Calculations on Ti on Zr's site next to interstitial O in monoclinic ZrO2 (space group P21/c) (charge -1, spin 1/2, about C1 symmetry) with DD-PBE0 on HSE06 geometries (remark: this charge is never the stable one) yield a total oxygen spin population of 1.04 electrons, a total titanium spin population of 0.00 electrons and a total zirconium spin population of -0.04 electrons.